Calculated properties

| Crystal | Space group | Case | Functional | Result |
|---|---|---|---|---|
| Sb1 V6 Zn1 | Pm$\bar{3}$, #200 | - | HSEsol+SOC | DOS near E$_{F}$ (about ±0.2 eV) 1.049 states/eV per atom |
| HfNbCr4 | F-43m | +3% biaxial strain in the (110) plane | DFT (PBEsol) | DOS near E$_{F}$ (about ±0.2 eV) 0.680 states/eV per atom; strain energy 24.80 meV per atom; ⟨σ$_{∥}$⟩ (tension positive) 9.062 GPa |
| WC-type molybdenum monophosphide | - | biaxially strained by +1.5% in the (0001) plane, cell otherwise fixed | r2SCAN meta-GGA | DOS near E$_{F}$ (about ±0.2 eV) 0.413 states/eV per atom; average Fermi velocity 5.910 10⁵ m/s; directionally averaged bare plasma frequency 5.301 eV; ab-plane unscreened plasma frequency 5.031 eV; c-axis Drude plasma frequency 5.804 eV; direction-averaged resistivity scaling figure of merit (ρ$_{0λ}$) 11.62 10⁻¹⁶ Ω m² |
| Ge2 Pb1 Sn1 | Pmc2$_{1}$, #26 | biaxially strained by +1.6% in the (001) plane, cell otherwise fixed | HSE06 hybrid DFT | DOS near E$_{F}$ (about ±0.2 eV) 0.040 states/eV per atom; strain energy 5.655 meV per atom; ⟨σ$_{∥}$⟩ (tension positive) 1.839 GPa |